The (001) surface plane of orthorhombic GeO2 (germanium dioxide) (Pnma, no. 62) (12.2 Å slab) was studied in DFT (r2SCAN), where its γ_surf equals 1.6 J/m2.
Within PET-OMat-S (machine-learned potential), the (010) surface plane of monoclinic Rb2CaSn2Se4 (C2/m, no. 12) (8.3 Å slab) is found to have a γ_surf of 0.2 J/m2.
Within hybrid DFT (HSE06), the (11-20) surface plane of rhombohedral V2Ru3Ge2 (R3m, no. 160) (8.3 Å slab) (remark: doubtful: it includes the strain energy of another functional's geometry) is found to have a γ_surf of 2.4 J/m2.
The (110) surface plane of tetragonal ScTa4Fe5 (P4/mmm, no. 123) (8.6 Å slab) was studied in CHGNet 0.3.0 (machine-learned potential), where its γ_surf equals 1.2 J/m2.
The (101) surface plane of tetragonal IrCoGe4 (P4/mmm, no. 123) (10.0 Å slab) was studied in MACE-MPA-0 (machine-learned potential), where its γ_surf equals 0.9 J/m2.
The (11-20) surface plane of rhombohedral In5NP2Sb2 (R3m, no. 160) (6.3 Å slab) was studied in rev-vdW-DF2 (remark: doubtful: it includes the strain energy of another functional's geometry), where its γ_surf equals 0.5 J/m2.
Within MACE-MPA-0 (machine-learned potential), the (100) surface plane of tetragonal UCuPO (P4/nmm, no. 129) (5.6 Å slab) is found to have a γ_surf of 1.3 J/m2.
The (010) surface plane of orthorhombic Sr2CaP4 (Fdd2, no. 43) (8.6 Å slab) was studied in MACE-MPA-0 (machine-learned potential), where its γ_surf equals 0.6 J/m2.
The (100) surface plane of orthorhombic ZnGeO3 (zinc metagermanate) (Pnma, no. 62) (10.1 Å slab) was studied in SevenNet-0 (machine-learned potential), where its γ_surf equals 0.7 J/m2.
Within r2SCAN+SOC, the (100) surface plane of tetragonal MgPt5Pd2 (I4/mmm, no. 139) (9.7 Å slab) (remark: doubtful: it includes the strain energy of another functional's geometry) is found to have a γ_surf of 2.0 J/m2.
Within MACE-MPA-0 (machine-learned potential), the (100) surface plane of orthorhombic Ti3Zn2Ga (Cmmm, no. 65) (7.9 Å slab) is found to have a γ_surf of 1.6 J/m2.
The (110) surface plane of tetragonal TiTaMo2 (P4mm, no. 99) (6.7 Å slab) was studied in mBEEF (remark: doubtful: it includes the strain energy of another functional's geometry), where its γ_surf equals 2.6 J/m2.
The (110) surface of CsInBr3 (P-1) (8.4 Å film) was studied in MS2 (remark: doubtful: it includes the strain energy of another functional's geometry), where its γ_surf equals 0.3 J/m2.
The (11-20) surface plane of rhombohedral Cs2K2HgSb2 (R-3m, no. 166) (15.2 Å slab) was studied in DFT-LDA (remark: doubtful: it includes the strain energy of another functional's geometry), where its γ_surf equals 0.3 J/m2.
Within HSE12s, the (100) surface plane of monoclinic Co4PtNi8 (C2/m, no. 12) (3.9 Å slab) (remark: doubtful: it includes the strain energy of another functional's geometry) is found to have a γ_surf of 1.2 J/m2.
Within r2SCAN+SOC, the (100) surface plane of tetragonal ScRu2Ga2 (P4/mbm, no. 127) (14.1 Å slab) (remark: doubtful: it includes the strain energy of another functional's geometry) is found to have a γ_surf of 2.1 J/m2.